trigonal SnTe<sub>2</sub> [P-3m1, No. 164], neutral Te self-interstitial, Te-rich case, periodic cell with 27 atoms / MS0 (remark: doubtful: it includes the strain energy of another functional's geometry) / E<sub>form</sub>: 2.22 eV
TiS3 [Cmcm], sheet, 2 layers / HISS / IP: 6.05 eV
(100) monoclinic InGa<sub>2</sub>Al<sub>3</sub>P<sub>6</sub> surface [C2, No. 5], 11.7-Å-thick slab / r2SCAN+D4 / calculated electronic band gap: 1.55 eV
γ-TeO<sub>2</sub>, P-for-O substitution (next to 1 Te), 12.5% P substitution / r²SCAN / net spin magnetisation per cell: 1 Bohr magnetons / largest on-site spin moment: 0.548 Bohr magnetons
(110) tetragonal La<sub>3</sub>Cu<sub>2</sub>Zn surface [P4/mmm, No. 123], 5.1-Å-thick slab / vdW-DF3-opt2 (remark: doubtful: it includes the strain energy of another functional's geometry) / γ<sub>surf</sub>: 0.96 J m⁻²
orthorhombic K<sub>2</sub>HgTe<sub>2</sub> [Ibam, No. 72], Bi-for-Te substitution, 1/12 substitution / optPBE-vdW / net spin magnetisation per cell: 1.001 Bohr magnetons / largest on-site spin moment: 0.340 Bohr magnetons
(001) tetragonal YNi<sub>4</sub>Sn<sub>6</sub> surface [I-42m, No. 121], 9.3-Å-thick slab / HSE06 (remark: doubtful: it includes the strain energy of another functional's geometry) / γ<sub>surf</sub>: 0.72 J m⁻²
monoclinic Ti<sub>2</sub>MoCo<sub>2</sub>IrSi<sub>3</sub> [Pm, No. 6] / TM (remark: doubtful: it includes the strain energy of another functional's geometry) / mixing enthalpy with respect to Amm2 Ti<sub>2</sub>MoCo<sub>3</sub>Si<sub>3</sub> and Amm2 Ti<sub>2</sub>MoIr<sub>3</sub>Si<sub>3</sub>: -0.633 meV/atom